Computed values

We ran GGA-PBEsol on Hf6 O1 [P-31m] (on the lattice of Ti6O) and found that its frequency of the lowest Γ-point optical mode (negative values denote imaginary frequencies) is 88.28 1/cm.

We ran r2SCAN meta-GGA on Ag2GaBSSe3 [P1] and found that its hole effective mass mh* harmonically averaged over directions is 0.758 m₀, its maximum zone-centre vibrational frequency of the computational cell is 595.8 1/cm and its mixing enthalpy with respect to C2 Ag2B2SSe3 and C2 Ag2Ga2SSe3 is 0.117 meV atom⁻¹.

We ran r2SCAN meta-GGA on 3R-copper gallium oxide (+1.6% uniaxial strain along [0001], other dimensions held) and found that its frequency of the lowest Γ-point optical mode (negative values denote imaginary frequencies) is 132.7 1/cm, its mean high-frequency relative permittivity is 5.496, its n∞ (orientational average) is 2.344 and its linear birefringence (e-ray index minus o-ray index) is -0.289.

We ran GGA-PBEsol on Cu1 Ga5 Hf1 [P4/mmm] and found that its D(E) averaged from about 0.2 eV below to about 0.2 eV above EF is 0.338 states/eV per atom.

We ran GGA-PBEsol on Cd2Hg3Zn3S8 [P3m1] and found that its compression modulus is 65 GPa.

When As1 Ni6 Sn1 [P4/mmm] is calculated with GGA-PBEsol, the calculated bandgap energy is 0.0 eV.

We ran MACE-MPA-0 (machine-learned potential) on La1 Lu1 Nb2 O8 [I-4] (remark: doubtful: the cell and its end members may not have kept one structure) and found that its mixing enthalpy with respect to I41/a LaNbO4 and I41/a LuNbO4 is 26.07 meV atom⁻¹.

When Ag1 Au1 Sc1 [I4mm] is calculated with BEEF-vdW, the compression modulus is 91 GPa.

When C2 Nb1 Si1 Ti2 [P-6m2] is calculated with r2SCAN meta-GGA, the phonon resistivity ρph perpendicular to c at T = 300 K is 54.45 μΩ cm, the c-axis resistivity due to electron-phonon scattering at 300 K is 61.47 μΩ cm, the electron-phonon coupling parameter is 0.953 and the mean free path le of conduction electrons at 300 K is 3.267 nm.

When C4 Ge2 Pb1 Si5 [P3m1] is calculated with r2SCAN meta-GGA, the mean atomic volume is 15 Å^3/atom.

We ran HSE06 hybrid DFT on Ni4AuIn3 [P4/mmm] and found that its calculated bandgap energy is 0.0 eV.

When Cu2 Ga2 S1 Te3 [C2] (+1.8% shear strain between [100] and [010]) is calculated with HSE06 hybrid DFT, the avg. NN distance rNN is 2.433 Å, the min. Cu–1NN distance is 2.319 Å and the d_max from Cu to its first coordination shell is 2.647 Å.

We ran GGA-PBEsol on HfPt2Si2 [I4/mmm] (remark: without LO-TO splitting) and found that its ω_max(Γ) is 563 1/cm.

We ran LAK on BaSrN6Cl2 [Pm] and found that its me* is 1.08 m₀.

When InGa3N4 [R3m] (+2.25% shear strain between [1-100] and [11-20]) is calculated with GFN1-xTB (tight binding), the total energy per atom referenced to zero strain is 1.075 meV atom⁻¹ and the shear stress is 1.109 GPa.

We ran GGA-PBEsol on Ga2Al2PSb3 [P3m1] (on the lattice of Ga2Al2PAs3) and found that its D(E) averaged from about 0.2 eV below to about 0.2 eV above EF is 0.089 states/eV per atom.

When Ga3 Mg1 Pt1 [I4mm] is calculated with GGA-PBEsol, the ρ0 × λ (∥ c) is 19.49 10⁻¹⁶ Ω m².

We ran r2SCAN+D3(BJ)-ATM on BeZn4S3Te2 [R3m] (-2% biaxial strain in the (10-10) plane) and found that its mean atomic volume is 21 Å^3/atom.

We ran BEEF-vdW on Sc2TeSe3 [Cm] and found that its D(E) averaged from about 0.4 eV below to about 0.4 eV above EF is 0.310 states/eV per atom and its mixing enthalpy with respect to Immm ScTe2 and Immm ScSe2 is -17.63 meV atom⁻¹.

We ran rev-vdW-DF2 on Al3 Cu1 Ir1 Ni1 [P4mm] and found that its D(E) averaged from about 0.2 eV below to about 0.2 eV above EF is 0.243 states/eV per atom.

We ran r2SCAN meta-GGA on Hg1 Mg3 Pb2 S6 [P3m1] and found that its frequency of the lowest Γ-point optical mode (negative values denote imaginary frequencies) is -25.12 1/cm.

When Be1 Hg1 S2 [Cm] (+0.75% biaxial strain in the (001) plane) is calculated with HSE06 hybrid DFT, the calculated Eg (direct) is 2.087 eV.

We ran N12 on lutetium tantalate [I41/a] (remark: doubtful: it includes the strain energy of another functional's geometry) and found that its formation energy per atom is -3.2 eV atom⁻¹.

We ran HSE06 hybrid DFT on Al1 Mg3 Y3 Zn2 [P-62m] (remark: without LO-TO splitting) and found that its ω_max(Γ) is 306 1/cm.